First-principles data

Within rVV10, Se_S⁰ (site 3 of 3) in Pt4S3Se7Ti [P3m1] (pure-element reservoirs, 45-atom supercell) is found to have a formation enthalpy of 0.10 eV.
Within DFT-PBEsol, V_B⁰ in perovskite-type BRh3Sc (pure-element reservoirs, 35-atom supercell) is found to have a formation enthalpy of 0.97 eV.
Within DFT (LDA), C_N⁰ (site 1 of 3) in CN3Nb3Zr [P3m1] (pure-element reservoirs, 32-atom supercell) (remark: doubtful: it includes the strain energy of another functional's geometry) is found to have a formation enthalpy of 1.90 eV.
Within r²SCAN+D4+SOC, a neutral Zn-on-Cd antisite (site 3 of 3) in Cd3Zn3S4Te2 [Cm] (36-atom cell, from the pure elements) (remark: doubtful: it includes the strain energy of another functional's geometry) is found to have a formation enthalpy of -0.05 eV.